| Compound | System | Functional | Remark | Result |
|---|---|---|---|---|
| a-SiO2 in the dried state (surface concentration of free OH: 1.4/nm²) with Si sites that are strained and exposed | reaction Mo(CO)6 → MoC6O6* (in which the surface's Si-O bond parts), lateral cell area: 1.45 nm² | rev-vdW-DF2//r²SCAN+rVV10 | r2SCAN+rVV10 missed its lab check on barriers; one patch of a glass that a learned potential made; the slab has a lower form | activation barrier relative to the adsorbed state 1.44 eV; saddle-point energy relative to the isolated reactants 0.92 eV |
| gaseous GaEt | - | PBE0-D3(BJ) | - | Ga-C bond distance, center to ligand 2.038 Å; q_IAO of the central Ga 0.36 e; net Bader charge on the Ga center 0.51 e |
| gas-phase reaction MoOF4 + NH3 → MoOF3(NH2) + HF | - | r²SCAN-D4//PBE0-D3(BJ) | not checked against measurements | ΔH_rxn at 298 K 58.3 kJ/mol |
| bare Cu2O(111) | Cl atom (in Cl3Hf; bonded to Hf) of the adsorbed product of the step HfCl4 → HfCl3* + Cl*, coverage 0.81 per nm² | r²SCAN on r²SCAN+rVV10 geometries | another termination may be more stable; the surface is metastable, as it has a lower form; the product may have lower forms; less sure, as electrons probably drifted into a level that the hole pulls down | Q_Bader of Cl (final state, incl. core-hole charge) 0.09 e; number of electrons gained by the adsorbate on core-hole formation from Bader analysis, which overestimates the charge transfer 0.37 |
| OH-terminated amorphous InGaZnO4 (6.9 OH nm⁻²) | surface O atom (bonded to H and Ga, and to Sn of the adsorbate; 0.8 Å below the adsorbate-free surface's top heavy atom) beside reacted Sn(NMe2)4 (turned into C8H25N4Sn (with H from the slab, on Ga and O)), adsorption density 0.86 nm⁻² | HSE06 ΔSCF on r²SCAN+rVV10 geometries | its lab check passed, but had no case like this; one small patch, and a learned potential made the glass; the surface is metastable, as it has a lower form; other products may be lower | EB(O 1s) (adsorbate-free surface E_vac = 0, calibrated to one experimental line) 537.04 eV; oxygen 1s core-electron binding energy shift (ΔCEBE) from the same level in the substrate 2.50 eV |
| aqueous equilibrium [Ce(H2O)8]³⁺ + Br⁻ ⇌ [CeBr(H2O)8]²⁺ | - | PBE0-D3(BJ)/SMD//B3LYP-D4 with 12 explicit outer waters | the same calculation in ωB97M-V/SMD missed its lab check; the method's mean absolute error on like measurements is 2.2 log units | lg K for complex formation at 25 °C -4.7 |
| loss of one H atom from adsorbed CH3CH2CH3 to the surface, forming CH3CH2CH2* and H*, on Si-terminated WSi2(112) in the tetragonal phase | - | harmonic transition-state theory on RPBE//rev-vdW-DF2 | - | log10 of the reverse rate coefficient in s⁻¹ per surface site at 300 °C, for unit coverages of the reacting species -6.7; reactive sticking coefficient at 300 °C (log10) -18.2 |
| *CHOH → *HCO + *H on RuAl(100) (Al-terminated) | - | r²SCAN+rVV10//rev-vdW-DF2 | the same calculation in rev-vdW-DF2 missed its lab check | barrier height from the adsorbed reactant to the transition state 0.68 eV |